Calculated properties

Ga2Co5Mn (I4/mmm, tetragonal) | DFT (r2SCAN) | computed band gap 0.00 eV
Ni4LuAs2 (P42/mnm, tetragonal), (301) facet, non-spin-polarized | DFT (r2SCAN) | surface energy 1.62 J/m2
LiGaAs2O7 (C2) | DFT (r2SCAN) | volume 11.3 Å³/atom
CrMn2SbO6 (R3, rhombohedral) | r2SCAN+U | magnetic moment 0.00 μB/atom
BaP3 (P21/c) | DFT (r2SCAN) | formation energy -0.83 eV/atom
Fe4NdB4 (P42/n, tetragonal) | DFT (r2SCAN) | shear modulus 112 GPa | Young's modulus 272 GPa
Sc6Te2Se (P-62m), (11-21) surface | DFT (r2SCAN) | surface energy 1.05 J/m2
RhMoTi3 (Cmcm, orthorhombic), (001) facet | DFT (r2SCAN) | surface energy 2.23 J/m2
ZrZn2O4 (P4322, tetragonal) | DFT (r2SCAN) | formation energy -2.45 eV/atom
MnPt5 (Cmmm), (131) surface | DFT (r2SCAN) | surface energy 1.74 J/m2
Li2NiSiO4 (Pmn21) | r2SCAN+U, an upper bound | barrier to reversing the polarisation 111.1 meV per atom
Mn2YGe2 (I4/mmm, tetragonal), (104) facet | DFT (r2SCAN) | surface energy 1.18 J/m2
Pd3LaS4 (Pm-3n, cubic) | PBEsol+DMFT at 600 K with a fixed double counting | magnetic ions' share of the states at the poorer edge of the gap by DMFT, taken as 0 if there is no gap or a wide band sets it 0.00 %
Ag2Sr5O8 (I4/mmm, tetragonal) | DFT (r2SCAN) | shear modulus 40 GPa | Young's modulus 106 GPa
NiMg3O4 (Pm-3m, cubic) | r2SCAN+U+rVV10 | density 4.41 g/cm³ | energy above competing phases -5 meV/atom
In2GeTe (I-42d, tetragonal) | hybrid DFT (HSE06) | computed band gap 0.39 eV
Ba3Y2O5F2 (I4/mmm) | DFT (r2SCAN) | magnetic moment 0.00 μB/atom
Co2Si (Pnma), double counting: fixed, kelvin: 600 | r2SCAN+DMFT at 600 K with a fixed double counting | magnetic ions' share of the states at the poorer edge of the gap by DMFT, taken as 0 if there is no gap or a wide band sets it 0.00 %
Ni8YCa3 (R3m, rhombohedral), (01-12) facet | DFT (r2SCAN) | surface energy 1.31 J/m2
copper ditelluride (CuTe2) (C2/m, monoclinic) | r2SCAN+rVV10 | formation energy -0.02 eV/atom
Ca5GeSi2 (I4/mcm, tetragonal) | DFT (r2SCAN) | magnetic moment 0.00 μB/atom
bismuth oxysulfide (Bi2O2S) (Pnnm, orthorhombic) | r2SCAN+rVV10 | volume 17.6 Å³/atom
tetragonal NaTaO3 (P4/mbm) | evGW0 from r2SCAN | least direct gap by evGW0 4.86 eV [measured: NaTaO3 (perovskite, Pnma): band gap 4.0 eV (approximate)]
AlIn3As4 (P-43m, cubic) | r2SCAN+rVV10 | formation energy -0.16 eV/atom